DFT results

Crystal & Symmetry & Functional & Result \\
\hline
Ni2P5O15 & P2/c & r2SCAN+U & atomic volume 12.0 Å³ per atom \\
lithium cobalt hydride (Li3CoH6) & C2/m & HSE & calculated band gap 4.51 eV \\
intermetallic La2CoIn & P4/mmm & r²SCAN & avg. Bader vol. (La) 24.7 Å^3; avg. Bader vol. (Co) 24.7 Å^3; avg. Bader vol. (In) 34.3 Å^3 \\
calcium yttrium scandium sulfide (Ca2YScS4) & P2/m & r²SCAN & elastic stiffness C46 20.8 GPa \\
Hf2NbRh & P4/mmm & r²SCAN & real part of the dielectric function at 633 nm -7.0; optical dielectric constant (imaginary part, 633 nm) 18 \\
Bi2BrF5 & Immm & r2SCAN shifted to the HSE06 gap & refractive index n along [100] at λ = 589 nm 2.10; refractive index for 589 nm light polarised parallel to the b-axis 1.89; refractive index n in the crystallographic c direction at λ = 589 nm 2.21 \\
La2GeNbN5 & Cmc21 & r²SCAN & energy above the hull (EAH) 67 meV/atom; atomization energy per atom 5.83 eV/atom; ρ_calc 6.83 g cm⁻³ \\
Ag5TeO5 & C2/m & r²SCAN & reflectivity for light of wavelength 450 nm 17 %; reflectivity for light of wavelength 550 nm 18 %; reflectivity for light of wavelength 633 nm 21 %; reflectivity for light of wavelength 650 nm 22 % \\
RbYCuBr5 & C2/c & r2SCAN+rVV10 & atomic volume 32.7 Å³ per atom \\
AgBePO4 & I-4 & r²SCAN & asymmetry parameter of the electric field gradient at O 0.40; O quadrupolar coupling magnitude 5.72 MHz; highest pure quadrupole resonance frequency of oxygen 1.67 MHz \\
strontium scandium hafnium oxide (Sr2ScHfO6) & C2/m & r²SCAN & g(EF) 0.64 per eV per atom \\
C14H14Cl2Zr & C2/c & r2SCAN+rVV10 & principal component of the electric field gradient at the zirconium site 1.31 ×10²¹ V/m²; asymmetry parameter of the electric field gradient at Zr 0.43; Zr quadrupolar coupling magnitude 5.58 MHz; highest pure quadrupole resonance frequency of zirconium 1.62 MHz; principal component of the electric field gradient at the chlorine site 8.31 ×10²¹ V/m²; asymmetry parameter of the electric field gradient at Cl 0.84 \\
BaPt6Si4 & P1 & r²SCAN & C_abs/V of a small sphere in water (400–700 nm) 17 μm²/μm³; C_abs/V of a small sphere in water (700–1350 nm) 5.4 μm²/μm³ \\
intermetallic Pd4Zn3 & R-3 & r²SCAN & reflectivity for light of wavelength 450 nm 52 %; reflectivity for light of wavelength 550 nm 56 %; reflectivity for light of wavelength 633 nm 59 %; reflectivity for light of wavelength 650 nm 60 % \\
Fe3RhO & Pm-3m & r²SCAN & color coordinate L* 78; CIELAB a* 3; CIELAB yellow-blue coordinate b* -8; CIE 1976 a,b chroma 8 \\
CrMnGaC & P-3m1 & r²SCAN & avg. Bader vol. (Cr) 9.7 Å^3; avg. Bader vol. (Mn) 9.9 Å^3; avg. Bader vol. (Ga) 16.1 Å^3; avg. Bader vol. (C) 9.7 Å^3 \\